Within r²SCAN, a Ga atom (bonded to 5 O; 2.92 Å from the defect) at an O vacancy with one H 2.3 Å away (charge -1; as H on metal; the missing O was bonded to 1 In, 2 Ga and 1 Zn; the metals nearest to the vacant site are Ga at 1.6 Å, In at 1.7 Å, Ga at 2.5 Å, Zn at 2.6 Å and In at 3.7 Å) in amorphous In-Ga-Zn oxide (In:Ga:Zn = 1:2:1) (remark: not checked against measurements; a learned potential made the glass; metals trap two of the electrons, and in HSE06 such forms are almost never as stable as charge +1; without the cell's charged background, about 0.2 eV higher per unit of positive charge; with the core hole its sign may differ) is found to have a Ga 1s binding energy shift in the initial-state approximation, relative to the Ga mean in the pristine film of -0.24 eV and a Ga 1s binding energy shift in the initial-state approximation, relative to the same atom without the defect of -0.09 eV.

Within HSE06//r2SCAN+rVV10, the reaction NH2(surface) + 1/2 F2(g) → F(surface) + 1/2 N2(g) + H2(g) on reconstructed α-cristobalite SiO2(101) with NH2, after replacing 0.6 NH2 per nm² by F (1.63 nm² cell) (remark: not checked against measurements; the surface is metastable, as it has a lower form) is found to have a mean differential reaction energy over the range from zero to this coverage of -2.62 eV.

Within r2SCAN+rVV10 on r2SCAN geometries, cleavage fracture on a (111) plane decorated with La_Rh substitutional defects in Rh [#225] (4.0 La per nm² or 1 per 4 primitive cells of the plane, neutral cell, cut between atomic planes 2.19 Å apart) (remark: not checked against measurements; r2SCAN probably overstates the clean faces' magnetism) is found to have a relaxed work of separation W_sep (both surfaces combined) of 3.31 J m-2.

Within r²SCAN, layered hexagonal ZnO alloyed with Cd (8.33% of the cation sublattice), flat layers imposed (clamped to the wurtzite phase's (0001) plane at +3% biaxial strain, one quasi-random Zn44Cd4O48 cell) (remark: not checked against measurements) is found to have an energy relative to the wurtzite film of 112.0 meV per formula unit.

Within optB86b-vdW on r2SCAN geometries, copper at the silicon position in Ni3Si [#221] (remark: not checked against measurements) is found to have a dissolution energy of Cu with elemental bulk Cu and Si as reference states of 2.23 eV.

Within HSE06-D3(BJ)//r2SCAN+rVV10, the reaction Te(C2H5)2(g) → TeC2H5* + C2H5* (dissociative adsorption; TeC2H5 goes to the In atom and C2H5 to the As atom) at two bonded surface atoms (bare In and bare As) on unpassivated clean InAs(110) surface (1.57 nm² cell) (remark: r2SCAN+rVV10 missed its lab check on barriers) is found to have a transition-state energy relative to the adsorbed state of 1.99 eV, an ETS relative to separated reactants of 0.38 eV and an activation energy of the reverse reaction of 2.23 eV.

A Si atom (in SiH3; bonded to 3 H, and to Ge of the surface) of the adsorbed product of the step SiH3(NiPr2) → SiH3* + NiPr2* on bare Ge(100) in the p(2×2) buckled-dimer reconstruction (coverage 0.78 per nm²) was studied in r2SCAN ΔSCF on r2SCAN+rVV10 geometries (remark: not checked against measurements; the product may have lower forms), where its chemical shift of the silicon 2p3/2 binding energy relative to silicon bound to 3 H and N in SiH3(NiPr2) vapour equals -1.68 eV, its initial-state Si 2p3/2 core-level binding-energy shift (reference: Si bonded to 3 H and N in gaseous SiH3(NiPr2)) equals 0.60 eV and its relaxation part of the Si 2p3/2 core-level binding-energy shift relative to Si with 3 H and N neighbors in isolated gas-phase SiH3(NiPr2) equals -2.28 eV.

Within ωB97X-D3(BJ), gaseous CrO2(NMe2)2 (name: bis(dimethylamido)dioxochromium) is found to have a Cr–O distance (center to ligand) of 1.556 Å, a Cr–N distance (center to ligand) of 1.794 Å, an angle subtended at Cr by two N atoms of 109 deg, a θ_N-Cr-O of 108 deg and an angle subtended at Cr by two O atoms of 117 deg.

Within optB88-vdW//rev-vdW-DF2, an overlayer of CO on Al-terminated Ni2Al3(10-11) (1.21 nm² cell) (remark: not checked against measurements; the surface itself rearranges; a forced packing, past saturation) is found to have a ΔE_ads per adsorbate (mean, 14.1 nm^-2, negative = exothermic) of -0.60 eV.

Within PBEsol ΔSCF on HSE06 geometries, an N atom (bonded to 1 H at 1.04 Å, 1 N at 1.52 Å and 2 Si at 1.93 to 1.96 Å; 1.5 Å from the defect's centre; 2.2 Å into the amorphous Si3N4 from the interface at the Ga face (0001) of GaN) at an N dangling bond (backed by two Si and one Ga) (charge +1; 1.4 Å into the amorphous Si3N4 from the interface at the Ga face (0001) of GaN) in a stack of Si3N4/GaN structure with polar interfaces (remark: atoms' shifts narrowly missed their lab check; one small model of the interface) is found to have a defect-induced shift in the N 1s binding energy of the same atom of 3.03 eV, an initial-state part of the defect-induced N 1s BE shift (same atom, with vs. without the defect) of 3.47 eV and a final-state contribution to the N 1s core-level shift relative to the same atom without the defect of -0.44 eV.

Within r²SCAN, a fluorine interstitial in cubic In2O3 (net spin 1 μB at charge 0 and 0 μB at charge -1) is found to have a ΔQ (0/-1) of 5.57 amu^½ Å and a maximum ionic displacement between the 0 and -1 charge states of 0.68 Å.

A cobalt interstitial in alpha-Al2O3 (in the lowest form on its migration path) was studied in HSE (remark: the supercell may bias an open shell's anisotropy; not checked against measurements), where its lowest principal value of the defect elastic dipole, q = +3, Fermi energy at the valence-band maximum (expansion positive) equals 5.9 eV, its elastic dipole tensor, middle principal component, q = +3, EF at VBM, positive if the defect expands the lattice equals 5.9 eV and its maximum eigenvalue of the elastic dipole tensor Pij for q = +3 and EF = E_VBM (positive = expansive) equals 46.0 eV.

an excess Ni atom in non-crystalline WO3 (charge +3, Fermi level at mid-gap, mean over cells' lowest sites) was studied in HSE06 on r2SCAN geometries (remark: not checked against measurements; a learned potential made the glass; charge or spin leaves the guest in some cells; the glass settled further in some cells; this method may prefer other sites), where its solution energy with a gas-phase Ni atom as reference equals -6.15 eV.

ZrBaO3 [#221] (cubic perovskite structure, in tension along [100], other stresses relaxed) was studied in r²SCAN (remark: past the first instability in r2SCAN), where its true tensile stress σ at ε = 20% equals 21.8 GPa, its true tensile stress σ at ε = 22.5% equals 21.9 GPa, its true tensile stress σ at ε = 25% equals 21.8 GPa and its true tensile stress σ at ε = 27.5% equals 21.4 GPa.

AlTi [#123] (L10 structure, in shear on (111) along [1-10], other stresses relaxed) was studied in r²SCAN (remark: run without spin, though a magnetic state lies lower at the highest stress), where its relative change in shear-plane spacing at 21% shear strain equals 0.9 %, its relative change in shear-plane spacing at 22.8% shear strain equals 1.0 % and its relative change in shear-plane spacing at 24.5% shear strain equals 0.9 %.

Within r2SCAN+rVV10, the removal of one surface atom as CF4(g) on initially bare 4H-SiC(11-20), after adsorbing 7.5 HF per nm² (1.07 nm² cell) (remark: not checked against measurements; an upper bound) is found to have an E_removal (easiest site found, any ligands from the surface) of 14.11 eV.

aqueous scission of the Si-Si bond in SiHF-Si by water, assisted by H3PO4, on the edge of a 10-atom silicon cage terminated with H, a cluster model of Si (100) (3 further explicit waters, etchant at 1 mol/L, associative path) was studied in ωB97M-V/SMD//B3LYP-D4 (remark: this method missed its lab check), where its electronic energy of the exit-channel complex relative to the separated-reactant asymptote equals -108.3 kJ/mol.

Within r2SCAN+rVV10, a C atom (bonded to 3 H and Al; C-Al 1.94 Å) of intact adsorbed AlHMe2 on Ir(111) (clean surface) (coverage 0.98 per nm²) (remark: at best metastable, as a reacted form is lower) is found to have a C-H bond length (min) of 1.09 Å, a d_max(C–H) of 1.10 Å and a height above the topmost non-hydrogen atom of the adsorbate-free surface of 3.7 Å.

Within optB88-vdW on rev-vdW-DF2 geometries, an ordered monolayer of the carboxylic acid C7H5F9O2 (R-COOH → RCOO* + H*, R = 1H,1H,2H,2H-perfluorohexyl, H* on a surface anion) on bare wurtzite ZnO(10-10) (1.99 molecules per nm², 1 per cell) (remark: this kind of calculation missed its lab check; such changes were mostly too negative) is found to have a coating-induced work function change Δφ from the vacuum level shift under flat-band conditions of 0.12 eV.

Within rev-vdW-DF2, CHCN(ads) → CH(ads) + CN(ads) on mixed-terminated (Co/Si) CoSi2(110) (remark: the barrier may be too low, as DFT didn't follow the whole path) is found to have a breaking C–C bond length in the transition state of 2.38 Å, an imaginary frequency of the transition state (magnitude, rigid slab) of 255 cm-1, a Bader charge on the adsorbate in the transition state (net) of -2.83 e and a zero-point energy contribution to the forward activation barrier of -0.08 eV.

the aqueous conversion of [Fe(C7H4O3)(H2O)4]⁺ (octahedral, sextet, ligand bound by 1 carboxyl O and 1 phenolic O) to [Fe(C7H5O3)(OH)(H2O)3]⁺ (octahedral, sextet, ligand bound by 2 carboxyl O, protonated at phenolic O) (balanced by liquid water; ligand, in any protonation state: salicylate) was studied in LC-ωPBE-D3(BJ)/SMD//B3LYP-D4 with no outer waters (remark: not checked against measurements), where its standard Gibbs free energy change at 25 °C equals 14.1 kJ/mol.

An In atom (bonded to 6 O at 2.07 to 2.48 Å) in amorphous mixed oxide of indium, gallium and zinc in the atomic proportions 1:4:1 (defect-free, quenched sample 4) was studied in r²SCAN (remark: such values missed their lab check, which had only other elements; a learned potential made the glass), where its ¹¹⁵In nuclear quadrupole coupling constant (C_Q) equals 181 MHz and its ηQ equals 0.88.

Within RPBE on rescaled r2SCAN geometries, one fluorine atom introduced into the amorphous W36Si14N50 structure (in one cell, at the highest saddle of the easiest endless path, with nearby atoms Si 1.76, W 2.05, N 2.25 Å away, without zero-point energy) (remark: not checked against measurements; for H in metallic glasses such barriers are mostly above the measured ones; a learned potential made the glass) is found to have an activation energy for permeation per atom relative to F2 gas of 0.08 eV.

Within r2SCAN+rVV10, polar orthorhombic (Pca21) ZrO2 with Ca on 6.25% of the cation sites and compensating vacancies on 3.12% of the O sites ((001) film at 0% biaxial strain, one quasi-random Zr30Ca2O62 cell, single domain, axis 1 the long one and 3 along the polarization as counted from fluorite) (remark: not checked against measurements; the polar phase is strongly distorted) is found to have a piezoelectric modulus e33 of 0.19 C/m², a piezoelectric modulus e31 of 0.83 C/m², a piezoelectric modulus e32 of -0.96 C/m², a piezoelectric modulus e15 of 0.16 C/m² and a piezoelectric modulus e24 of 0.80 C/m².